Simulation summary

We ran rev-vdW-DF2 on solid Ti(C15H27N2)(C7H7) (C15H27N2 has SMILES CC(C)(C)c1nc(C(C)(C)C)c(C(C)(C)C)[n-]1, C7H7 has SMILES C1=CC=C[CH-]C=C1) (molecular crystal, space group P21/c, 4 formula units per primitive cell, hypothetical packing copied from the Zr analogue) and found that its mean Ti-N bond length is 2.281 Å, its mean Ti-C bond length is 2.248 Å, its shortest intermolecular H-H contact is 2.22 Å, its shortest intermolecular C-H contact is 2.80 Å and its shortest intermolecular C-C contact is 3.49 Å.
When the reaction AlI* + F* + HI(g) → AlI2* + HF(g) at a top Al atom (originally bonded to 5 F) on α-AlF3(11-20) (1.39 nm² cell) is calculated with ωB97M-V//r2SCAN+rVV10 (remark: not checked against measurements; a state may be metastable), the reaction energy of the ligand's uptake is 0.90 eV.
We ran ωB97M-V/SMD//B3LYP-D4 on the aqueous oxidation of the Ge-H bond of GeH2(GeH3)-H (a cluster model of germanium) by H2O2 with HF (3 further explicit waters, etchant at 1 mol/L, its parts already together, one-step oxidation) (remark: this method missed its lab check; B3LYP-D4 and ωB97M-V disagree, so the saddle may be misplaced; probably too high, as this functional overestimates saddles with a long O-O bond; ωB97M-V's barriers for Ge and SiGe are far above those from measured etch rates) and found that its gas-phase electronic part of the Gibbs energy barrier at 25 °C is 125.9 kJ/mol, its continuum solvation part of the Gibbs energy barrier at 25 °C is -12.9 kJ/mol, its zero-point part of the Gibbs energy barrier at 25 °C is -9.0 kJ/mol, its thermal enthalpy part of the Gibbs energy barrier at 25 °C is 1.2 kJ/mol and its entropic (-TΔS) part of the Gibbs energy barrier at 25 °C is 46.8 kJ/mol.
When adsorbed cyclo[C(CH$_{3}$)(SiCl$_{2}$)CHCHCHCH] → adsorbed methylcyclopentadienyl + adsorbed SiCl$_{2}$ on HfSi(210), Si-terminated, axes b < c < a is calculated with rev-vdW-DF2 (remark: this method missed its lab check), the activation barrier from the adsorbed reactant is 0.45 eV.
When BP (F-43m) with Ge on 3.12% of the P sites (1.3×10²¹ cm⁻³) (periodic array of neutral dopants, at the undoped r2SCAN lattice, no spin-orbit coupling) is calculated with HSE06 on r2SCAN geometries (remark: not checked against measurements), the Fermi level below the valence band edge (undoped host with as many holes in rigid bands) is 0.357 eV and the density of states at the Fermi level (undoped host with as many holes in rigid bands) is 5.8e+21 per eV per cm³.
When the (210) surface plane of titanium carbide (TiC) in Fm$\bar{3}$m (15.5 Å thick slab, relaxed (1×1) surface cell, cleaved between planes 0.97 Å apart, both surfaces terminated by Ti and C, Ti atom 0.07 Å below the topmost atom) is calculated with DFT-r2SCAN (remark: may depend on the slab's thickness), the outward displacement from the bulk site is -0.11 Å, the lateral displacement from the bulk site is 0.14 Å, the Bader charge is 1.68 e and the shortest Ti-C distance is 1.948 Å.
When the reaction SiH3N(CH3)2* → N(CH3)2* + SiH3* on Si-terminated MnP-type RhSi(011) (axes b < a < c) precovered with 3.8 N(CH3)2 per nm² (lateral cell area: 1.58 nm²) is calculated with harmonic transition-state theory on optB88-vdW//rev-vdW-DF2 (remark: the same calculation in rev-vdW-DF2 missed its lab check on clean surfaces' barriers; the layer rearranges into a higher form than its reference, and a lower one may exist; any barrier to entering the layer is left out; only an estimate, as no saddle converged; may be too fast, as any rise to the separated fragments isn't counted), the log10 of the reaction probability per collision from the gas (300 °C, if the layer doesn't block it) is -5.1.
When a surface O atom (bonded to 2 Zn, and to In of the adsorbate; 0.2 Å above the adsorbate-free surface's top heavy atom) beside the adsorbed product of the step O-InEt2* + H2O → O-InEt(OH)* + C2H6 (earlier: InEt3 binds at O-H and loses Et as C2H6) on hydroxylated wurtzite ZnO(0001) (5.6 bridging OH/nm²) (0.92 nm⁻² coverage) is calculated with r2SCAN ΔSCF on r2SCAN+rVV10 geometries (remark: its lab check passed, but had no case like this; the slab has an unscreened polarization field; the slab's own field lowers the top's lines by roughly 0.2 eV against the substrate's; the product may have lower forms), the core-level O 1s binding energy (from the vacuum level of the adsorbate-free surface, calibrated to one measured line) is 532.41 eV, the core-level O 1s binding-energy shift (relative to the substrate's own line) is -0.87 eV and the initial-state part of the O 1s shift (relative to the substrate's own line) is -0.83 eV.
When the Σ9 (221)[1$\bar{1}$0] symmetric tilt grain boundary in fluorite CoSi$_{2}$ with Mn at the Co site (solute concentration per unit boundary area: 2.36 nm⁻²) is calculated with r2SCAN + Landauer transport (remark: this method missed its lab check on pure metals' clean boundaries; a lower, rearranged form isn't counted; what a magnetic solute adds depends strongly on the functional; the functionals differ on the solute's moment; may not be converged), the specific resistance added to the clean boundary's is -0.23 fΩ m², the specific resistance is 1.75 fΩ m², the mean electron reflection probability is 58.7 % and the Landauer conductance per area is 0.3356 ×10¹⁵ S/m².
When the reaction SiHCl3* → SiCl3* + H* on Si-terminated Mo3Si(110) precovered with 8.9 C per nm² (1.35 nm² cell) is calculated with optB88-vdW//rev-vdW-DF2 (remark: the same calculation in rev-vdW-DF2 missed its lab check on clean surfaces' barriers; the surface itself rearranges; may include a further rebuilding of the surface; any barrier to entering the layer is left out), the energy of the transition state relative to the gas-phase reactant is 0.04 eV.
When an O atom (bonded to 4 Hf at 2.11 to 2.34 Å; 2.4 Å from the defect's centre; 4.7 Å into the amorphous HfO2 from the interface) at an O vacancy (charge +2; 5.2 Å into the amorphous HfO2 from the interface) in a stack of amorphous HfO$_{2}$ film on a monolayer of WS$_{2}$ is calculated with PBEsol ΔSCF on HSE06+D3(BJ) geometries (remark: atoms' shifts narrowly missed their lab check; one small model of the interface; includes a wider rearrangement of the stack), the core-level O 1s binding-energy shift (relative to the mean line inside the amorphous HfO2 without the defect) is 1.14 eV, the initial-state part of the O 1s shift (relative to the mean line inside the amorphous HfO2 without the defect) is 1.18 eV and the final-state (screening) part of the O 1s shift (relative to the mean line inside the amorphous HfO2 without the defect) is -0.04 eV.
We ran ωB97M(2) with measured sublimation enthalpies on the reaction 1/2 [NiCl2]2(g) → Ni(s) + Cl2(g) (remark: the same calculation in ωB97M-V missed its lab check) and found that its reaction enthalpy at 298 K is 1.63 eV.
We ran r2SCAN+rVV10 on (0001)-oriented wurtzite Al$_{0.67}$Sc$_{0.33}$N between shorted (110)-oriented molybdenum electrodes (8 cation planes thick, ordered alloy with zigzag chains of the rarer cation, bcc Mo strained to fit the film, abrupt single-domain model, with 1/3 H added for each outermost cation at its top interface, polarized away from the top interface, at the interface that the polarization points toward) (remark: not checked against measurements) and found that its areal density of contacts from the film's N to the electrode's Mo is 1.2 per nm², its shortest length of contacts from the film's N to the electrode's Mo is 2.64 Å, its mean length of contacts from the film's N to the electrode's Mo is 2.64 Å, its areal density of contacts from the film's Al to the electrode's Mo is 19.3 per nm², its shortest length of contacts from the film's Al to the electrode's Mo is 2.75 Å and its mean length of contacts from the film's Al to the electrode's Mo is 3.00 Å.
When BH$_{3}$ adsorbed on F-precovered Rh(111) with 11.9 F atoms per nm² (lateral cell area: 1.01 nm²) is calculated with RPBE//rev-vdW-DF2 (remark: the same calculation in rev-vdW-DF2 missed its lab check on clean surfaces), the adsorption energy (negative if bound) is -0.10 eV and the change in adsorption energy from the clean surface (positive if weaker) is 1.94 eV.
We ran r2SCAN+rVV10 on the band of the bend of OH bonded to Si (the lower in wavenumber of 2 such; one mode per cell) at the reacting site after the step O-HfCl3* + tBuOH → O-HfCl2(OtBu)* + HCl (earlier: HfCl4 binds at O-H and loses Cl as HCl) on α-cristobalite SiO2(101) with 4.9 single silanols per nm² (1.6 nm² cell) (remark: such values missed their lab check in r2SCAN+rVV10; the product may have lower forms) and found that its harmonic wavenumber is 868 cm-1.
When the splitting of surface-bound Si$_{3}$H$_{8}$ into surface-bound SiH$_{3}$SiHSiH$_{3}$ and H on the Co/Si-terminated (100) face of CoSi already carrying 3.4 CO adsorbates per square nanometer (lateral cell area: 1.17 nm²) is calculated with optB88-vdW//rev-vdW-DF2 (remark: the same calculation in rev-vdW-DF2 missed its lab check on clean surfaces' barriers; the barrier may be too low, as DFT didn't follow the whole path; the clean surface's value is doubtful), the energy of the transition state less that on the clean surface, both relative to the gas is 0.74 eV.
We ran r2SCAN+rVV10 on an isolated Mn adatom at the B-type step (triangular microfacet) on Zn(0001) (remark: this method missed its lab check on metal adatoms; the adatom is metastable, as it's lower once it enters or rearranges the surface) and found that its adsorption energy at the step's foot, from the free atom (negative if bound) is -2.678 eV.
We ran DFT-r2SCAN on a Zn atom (bonded to 4 O; 2.97 Å from the defect) at an O vacancy (charge 0; the missing O was bonded to 3 In and 1 Zn; nearest metals Zn at 1.7 Å, In at 2.0 Å, In at 2.2 Å, In at 2.8 Å and Zn at 3.0 Å) in amorphous In-Ga-Zn-O (In:Ga:Zn = 5:1:3) (remark: not checked against measurements; a learned potential made the glass; it may ionize in a larger cell; with the core hole its sign may differ) and found that its initial-state Zn 1s binding-energy shift (relative to its element's mean in the defect-free film) is 0.18 eV and its initial-state Zn 1s binding-energy shift (relative to the same atom without the defect) is -0.02 eV.
We ran r2SCAN+rVV10 on the Wulff shape of antipolar orthorhombic (Pbca) HfO2 (long axis a, with water at a chemical potential of -1.0 eV from a free molecule's energy at 0 K, built from the faces (001), (010), (011), (100), (201), (210), (211)) (remark: not checked against measurements) and found that its area share of the (210) faces is 29 %.
When Ti at the Σ9 (114)[1-10] symmetric tilt grain boundary in fcc Ir (substituting for Ir, 0.8 solute atoms per nm²) is calculated with r2SCAN + Landauer transport (remark: this method missed its lab check on pure metals' clean boundaries; a lower structure may exist; may not be converged), the specific resistance added to the clean boundary's is 0.033 fΩ m², the specific resistance is 0.583 fΩ m², the mean electron reflection probability is 54.4 % and the Landauer conductance per area is 0.9323 ×10¹⁵ S/m².
When an O atom (bonded to 3 In at 2.04 to 2.23 Å) in amorphous In-Ga-Zn-O (In:Ga:Zn = 4:1:1) (quenched structure 6, no defects) is calculated with HSE06 on r2SCAN geometries (remark: such values missed their lab check; a learned potential made the glass), the quadrupole coupling C_Q of ¹⁷O is 5.52 MHz.
We ran DFT-PBEsol on As at the Σ3 (111)[1-10] symmetric tilt grain boundary in bcc Mo (one solute atom per 0.69 nm²) (remark: only its sign in r2SCAN was checked against measurements) and found that its Rice-Wang change in the work of separation per solute atom (negative if embrittling) (solute left where the cleavage finds it) is -0.32 eV.
When Pca2_1 HfO$_{2}$:(Al,Sc) with 3.12% Al and 3.12% Sc on the cation sublattice and 1.56% charge-compensating V_O on the O sublattice (zero stress, single Hf$_{30}$AlScO$_{63}$ SQS, single domain, axis 1 ∥ long axis, axis 3 ∥ P (fluorite reference)) is calculated with r2SCAN+rVV10 (remark: not checked against measurements), the piezoelectric constant d33 is -2.8 pm/V, the piezoelectric constant d31 is -2.2 pm/V, the piezoelectric constant d32 is -1.5 pm/V, the piezoelectric constant d15 is -1.7 pm/V, the piezoelectric constant d24 is 6.2 pm/V and the piezoelectric constant d33,f of a clamped film (along c) is -3.96 pm/V.
We ran HSE06 on r2SCAN geometries on a Ga atom (bonded to 4 O; 3.02 Å from the defect) at interstitial H (charge +1; as a hydroxyl; nearest metals Ga at 2.4 Å, Ga at 2.4 Å, Ga at 2.8 Å, Zn at 2.9 Å and Ga at 3.0 Å) in amorphous Ga-Zn-O with Ga:Zn = 5:1 (remark: such values missed their lab check; a learned potential made the glass) and found that its quadrupole coupling C_Q of ⁷¹Ga is -9.3 MHz.